## elementary step TaF$_5$* + AlH$_3$* → AlH$_3$F* + TaF$_4$* on Al-terminated Al$_3$Ta(110)
harmonic transition-state theory on RPBE//rev-vdW-DF2 results
log10 of the forward rate coefficient in s⁻¹ per surface site at 200 °C, for unit coverages of the reactants: 9.9
log10 of the forward rate coefficient in s⁻¹ per surface site at 300 °C, for unit coverages of the reactants: 10.5
log10 of the forward rate coefficient in s⁻¹ per surface site at 400 °C, for unit coverages of the reactants: 11.0
log10 of the site-normalized backward rate constant in s⁻¹ at unit coverages, 300 °C: 7.9

## B–N bond scission in aqueous B(OH)$_2$-NHSiH$_3$, a molecular model of SiBN, by H2O with the aid of H$_3$PO$_4$, 3 added explicit waters, c(etchant) = 1 mol/L, along the associative path
ωB97M-V/SMD//B3LYP-D4 results
remark: this method missed its lab check
ΔG‡(25 °C, largest rise from reactants or any earlier minimum): 60.7 kJ/mol
log10 of the pseudo-first-order Eyring rate constant per bond in s⁻¹ at 25 °C and 1 mol/L etchant: 2.2
Eyring log(k$_2$/M⁻¹ s⁻¹) per bond at 25 °C and infinite dilution: 2.2

## zincite (zinc oxide), carbon at the oxygen position (C$_{\mathrm{O}}$), charge +1, spin 3/2, about C3v symmetry, nucleus: C with 4 Zn at 2.14 to 2.17 Å, part of the defect and with the most spin
PBEsol on HSE06 geometries results
remark: this charge is never the stable one
¹³C isotropic hyperfine parameter a$_{iso}$: 37.8 MHz
dipolar ¹³C hyperfine coupling constant T (A∥ = a$_{iso}$ + 2T): 0.53 MHz
Voronoi spin population of the atom: 1.711 electrons

## gas-phase abstraction CuI + H → Cu + HI
ωB97M-V//ωB97X-D3(BJ) results
remark: this method missed its lab check on activation energies; the saddle lies below the separated products
Δ‡H at 298 K (doublet PES, referenced to separated reactants): -38.6 kJ/mol

## adsorbed SiHCl$_3$ on a dried amorphous SiO$_2$ surface having strained, exposed Si atoms and 1.4 free OH groups per nm², coverage 0.69 per nm², reacted: split into SiCl3 (on O) and H (on Si), 1 Si-H bond opened
HSE06-D3//r²SCAN+rVV10 results
remark: the same calculation in r2SCAN+rVV10 missed its lab check; one small patch, and a learned potential made the glass; the surface is metastable, as it has a lower form; other products may be lower
E$_{ads}$ for reactive adsorption from the gas phase (negative if exothermic): -1.93 eV

## Si$_{0.5}$Ge$_{0.5}$(100)-2×1 with 1 ML of H (one on every dimer atom), O atom (in C7H7O; bonded to C, and to Si of the surface) of reacted benzaldehyde (turned into C7H7O (with H from the slab, on Si)), surface coverage 0.82 nm⁻²
r²SCAN ΔSCF on r²SCAN+rVV10 geometries results
remark: not checked against measurements; one random arrangement of the alloy; other products may be lower
core-level O 1s binding-energy shift (relative to O bonded to C in gaseous benzaldehyde): -0.99 eV
initial-state part of the O 1s shift (relative to O bonded to C in gaseous benzaldehyde): 0.65 eV
final-state (screening) part of the O 1s shift (relative to O bonded to C in gaseous benzaldehyde): -1.64 eV

## InGaZnO$_4$ in the amorphous state, O atom (bonded to 2 Ga and 1 Zn; 3.57 Å from the defect) at interstitial H (charge -1; as a hydroxyl; nearest metals Zn at 2.5 Å, Ga at 2.7 Å, Zn at 2.7 Å, In at 2.8 Å and Zn at 2.8 Å)
HSE06 on r²SCAN geometries results
remark: such values missed their lab check; a learned potential made the glass; metals trap two of the electrons, and in HSE06 such forms are almost never as stable as charge +1; includes a lasting rearrangement of the glass
oxygen-17 quadrupolar coupling C_Q: 4.93 MHz

## cubic OsAl (space group Pm$\bar{3}$m), randomly distributed Al vacancies, defect-to-lattice-site ratio 6.1:100, corresponding to 12% of the aluminum positions
LDA on PBEsol geometries results
density of states at the Fermi level: 0.69 states/(eV atom)

## otherwise H-covered Si(001)-2×1 with unrebonded SB steps, reaction PH2* + H* → PH* + H2(g) (elimination from an adsorbed fragment; the group's H leaves with the other site's H, and its P atom bonds to that site) at two neighbouring atoms of a step's edge (Si-PH2 and Si-H), 4.73 nm² cell
transition-state theory on RPBE//r²SCAN+rVV10 results
remark: not checked against measurements
decadic logarithm of the kinetic constant for passing over the barrier, k in s⁻¹, at 400 °C: -2.7
decadic logarithm of the kinetic constant for passing over the barrier, k in s⁻¹, at 600 °C: 1.1
decadic logarithm of the kinetic constant for passing over the barrier, k in s⁻¹, at 800 °C: 3.5
decadic logarithm of the kinetic constant for passing over the barrier, k in s⁻¹, at 1000 °C: 5.2

## reaction Ru(C2H5)Cp(CO)2(g) + 2 HCHO(g) → Ru(s) + 7/2 C2H2(g) + 4 CO(g) + 7/2 H2(g)
optB88-vdW//rev-vdW-DF2 results
remark: this method missed its lab check, putting depositions too far uphill
E$_{elec}$(products) − E$_{elec}$(reactants): 10.56 eV
Gibbs free energy change at 200 °C for gaseous reactants and products each at 1 bar: 3.98 eV
Gibbs free energy change at 300 °C for gaseous reactants and products each at 1 bar: 2.83 eV
Gibbs free energy change at 400 °C for gaseous reactants and products each at 1 bar: 1.68 eV

## hexagonal lanthanum oxide (space group P$\bar{3}$m1), missing lanthanum atom (v$_{\mathrm{La}}$), charge 0, spin 1/2, about C1 symmetry, nucleus: La with 8 O at 2.32 to 2.91 Å, 2.84 Å from the atom with the most spin
HSE06 results
remark: a lower, rearranged state exists; the state is in doubt; the isotropic part lacks core polarization
smallest-magnitude principal value of the HFC tensor A(¹³⁹La): -11.3 MHz
middle eigenvalue of the ¹³⁹La hyperfine interaction tensor (ordered by absolute value): -16.3 MHz
eigenvalue of the ¹³⁹La hyperfine interaction tensor with the largest absolute value: -21.9 MHz

## molybdenum-doped tetragonal Hf$_{0.5}$Zr$_{0.5}$O$_2$ (P42/nmc), 12.5% of cation sites occupied by Mo, with compensating vacancies on 6.25% of cation sites, fully relaxed Zr$_{14}$Hf$_{12}$Mo$_4$O$_{64}$ supercell, one special quasi-random structure
r²SCAN results
remark: the same calculation in r2SCAN+rVV10 missed its lab check; the tetragonal cell is distorted, and is tetragonal only on average
direction-averaged clamped-strain static permittivity: 31.5
smallest eigenvalue of the static ε$_r$ tensor at zero strain change: 23.7
second-largest principal static permittivity at constant strain: 34.4
largest eigenvalue of the static dielectric tensor at fixed strain: 36.6